* cleavage of fluorine from surface-bound CH3F, with CH3 and F both staying adsorbed, on CoSi2(111) terminated by silicon: harmonic transition-state theory on RPBE//rev-vdW-DF2 (remark: only an estimate, as no saddle converged) log10 k_f(200 °C) in s⁻¹ 7.9, log10 k_f(300 °C) in s⁻¹ 8.8, log10 k_f(400 °C) in s⁻¹ 9.4, log10 k_b (s⁻¹ per site, unit coverages) at 300 °C -4.1, log10 of the reaction probability per gas-surface collision at 300 °C -6.0
* reaction NiCp2* → Ni(Cp)* + (Cp)* on Si-terminated NiSi2(111): harmonic transition-state theory on optB88-vdW//rev-vdW-DF2 (remark: the same calculation in rev-vdW-DF2 missed its lab check on barriers; DFT didn't follow the whole path) log10 k_f(200 °C) in s⁻¹ 7.6, log10 k_f(300 °C) in s⁻¹ 8.6, log10 k_f(400 °C) in s⁻¹ 9.3, log10 k_b (s⁻¹ per site, unit coverages) at 300 °C -8.7, log10 of the reaction probability per gas-surface collision at 300 °C -0.2
* the reaction CH3C* → CH2C* + H* on Al/Sc-terminated Al3Sc(111): harmonic transition-state theory on RPBE//rev-vdW-DF2 log10 k_f(200 °C) in s⁻¹ 7.0, log10 k_f(300 °C) in s⁻¹ 8.1, log10 k_f(400 °C) in s⁻¹ 8.9, log10 k_b (s⁻¹ per site, unit coverages) at 300 °C 6.3
* cyclo[C(O)CCHCHCH]_ad → CHCHCHCCO_ad on the (111) surface of Cu: harmonic transition-state theory on rev-vdW-DF2 (remark: this method missed its lab check on barriers) log10 k_f(200 °C) in s⁻¹ -0.4, log10 k_f(300 °C) in s⁻¹ 2.2, log10 k_f(400 °C) in s⁻¹ 3.9, log10(k_−1/s⁻¹), reverse step, T = 300 °C 5.8
* CHCHCHC* + O* → CCHCHC* + OH* on Rh(211): harmonic transition-state theory on RPBE//rev-vdW-DF2 log10 of the site-normalized forward rate constant in s⁻¹ at unit coverages, 200 °C 0.1, log10 of the site-normalized forward rate constant in s⁻¹ at unit coverages, 300 °C 2.4, log10 of the site-normalized forward rate constant in s⁻¹ at unit coverages, 400 °C 4.0, log10 k_b (s⁻¹ per site, unit coverages) at 300 °C 0.9
* NH3* decomposition to NH2* and H* on the (0001) face of ruthenium carrying 2.5 acetylacetonate groups per square nanometer, 1.59 nm² cell, acac: acetylacetonate: harmonic transition-state theory on optB88-vdW//rev-vdW-DF2 (remark: the same calculation in rev-vdW-DF2 missed its lab check on clean surfaces' barriers; the barrier may be too high, as the path starts above the reactants' lowest state) log10 k_f(200 °C) in s⁻¹ -3.7, log10 k_f(300 °C) in s⁻¹ -0.6, log10 k_f(400 °C) in s⁻¹ 1.6, log10 k_b (s⁻¹ per site, unit coverages) at 300 °C -0.8, decadic logarithm of the reactive sticking coefficient at 300 °C in the absence of blocking by the layer -5.3
* reaction TiCpNCl2* → TiNCl2* + (Cp)* on N/Ti-terminated TiN(100): harmonic transition-state theory on rev-vdW-DF2 (remark: this method missed its lab check on barriers) log10 k_f(200 °C) in s⁻¹ -6.0, log10 k_f(300 °C) in s⁻¹ -2.7, log10 k_f(400 °C) in s⁻¹ -0.5, log10 k_b (s⁻¹ per site, unit coverages) at 300 °C -4.3
* reaction CN* → C* + N* on Al-terminated γ-TiAl(110): harmonic transition-state theory on RPBE//rev-vdW-DF2 log10 k_f(200 °C) in s⁻¹ 4.6, log10 k_f(300 °C) in s⁻¹ 6.0, log10 k_f(400 °C) in s⁻¹ 7.1, log10 k_b (s⁻¹ per site, unit coverages) at 300 °C -4.5
* CHCHCHC(a) → CCHCHC(a) + H(a) on the W(110) facet: harmonic transition-state theory on r²SCAN+rVV10//rev-vdW-DF2 (remark: the same calculation in rev-vdW-DF2 missed its lab check on barriers) log10 k_f(200 °C) in s⁻¹ 6.9, log10 k_f(300 °C) in s⁻¹ 8.0, log10 k_f(400 °C) in s⁻¹ 8.8, log10 k_b (s⁻¹ per site, unit coverages) at 300 °C 3.2
* reaction Hf(N(CH3)2)* + H* → Hf* + HN(CH3)2* on Si-terminated HfSi(210) (axes b < c < a): harmonic transition-state theory on RPBE//rev-vdW-DF2 (remark: a lower minimum lies just before the saddle; only an estimate, as no saddle converged) log10 of the site-normalized forward rate constant in s⁻¹ at unit coverages, 200 °C -0.4, log10 of the site-normalized forward rate constant in s⁻¹ at unit coverages, 300 °C 2.0, log10 of the site-normalized forward rate constant in s⁻¹ at unit coverages, 400 °C 3.6
* the reaction Mo(CH3NCH2)(N(CH3)2)3* → Mo(N(CH3)2)3* + CH3NCH2* on Mo/N-terminated β-Mo2N(001): harmonic transition-state theory on r²SCAN+rVV10//rev-vdW-DF2 (remark: the same calculation in rev-vdW-DF2 missed its lab check on barriers) log10 k_f(200 °C) in s⁻¹ 7.5, log10 k_f(300 °C) in s⁻¹ 8.4, log10 k_f(400 °C) in s⁻¹ 9.1, log10 k_b (s⁻¹ per site, unit coverages) at 300 °C -5.0
* splitting of AlH2(CH3)* into AlH2* and CH3* on the Al3Ti(110) surface with aluminum as the outermost layer: harmonic transition-state theory on optB88-vdW//rev-vdW-DF2 (remark: the same calculation in rev-vdW-DF2 missed its lab check on barriers) log10 k_f(200 °C) in s⁻¹ 6.9, log10 k_f(300 °C) in s⁻¹ 7.9, log10 k_f(400 °C) in s⁻¹ 8.7, log10 k_b (s⁻¹ per site, unit coverages) at 300 °C 11.5, log10 of the reaction probability per gas-surface collision at 300 °C 0.0
* dissociation of cyclo[CH(SiH2)CHCHCHCH]* into cyclo[CH(SiH)CHCHCHCH]* and H* on Si-terminated C54-TiSi2(111): harmonic transition-state theory on r²SCAN+rVV10//rev-vdW-DF2 (remark: the same calculation in rev-vdW-DF2 missed its lab check on barriers) log10 k_f(200 °C) in s⁻¹ 9.5, log10 k_f(300 °C) in s⁻¹ 10.1, log10 k_f(400 °C) in s⁻¹ 10.6, log10 k_b (s⁻¹ per site, unit coverages) at 300 °C 7.1
* CH2C(CH)OH(a) → CHC(CH)OH(a) + H(a) on the Ni(111) facet: harmonic transition-state theory on rev-vdW-DF2 (remark: this method missed its lab check on barriers) log10 k_f(200 °C) in s⁻¹ 9.2, log10 k_f(300 °C) in s⁻¹ 10.0, log10 k_f(400 °C) in s⁻¹ 10.5, log10 k_b (s⁻¹ per site, unit coverages) at 300 °C 7.8
* the reaction Al(CH3CH(CH2)CH3)(Cp)* → Al(Cp)* + CH3CH(CH2)CH3* on Al-terminated RuAl(100): harmonic transition-state theory on r²SCAN+rVV10//rev-vdW-DF2 (remark: the same calculation in rev-vdW-DF2 missed its lab check on barriers; the saddle has no imaginary mode on a rigid slab) log10 k_f(200 °C) in s⁻¹ 5.0, log10 k_f(300 °C) in s⁻¹ 6.5, log10 k_f(400 °C) in s⁻¹ 7.6, log10 k_b (s⁻¹ per site, unit coverages) at 300 °C 10.3
* reaction CHOH(a) → COH(a) + H(a) on δ-Ni2Si(100), Ni termination, b < a < c axis convention: harmonic transition-state theory on RPBE//rev-vdW-DF2 log10 k_f(200 °C) in s⁻¹ 6.9, log10 k_f(300 °C) in s⁻¹ 8.1, log10 k_f(400 °C) in s⁻¹ 8.9, log10 k_b (s⁻¹ per site, unit coverages) at 300 °C 9.7